Calculated properties

formula; space group; system; functional; result
LiB3S5; P1; -; r²SCAN; m_h* (harmonic average over directions) 1.502 m_e
Cu3CS4; I-42m; +1% uniaxial strain along [001], other dimensions held; GGA-PBEsol; "energy difference ΔE with respect to the unstrained lattice 0.720 meV per atom; uniaxial stress σ (positive in tension) 1.445 GPa"